Computed values

Crystal & Symmetry & Method & Volume [Å³ per atom] \\
\hline
Ca2CeIr & Cmcm & HSE06 hybrid DFT & 31.7 \\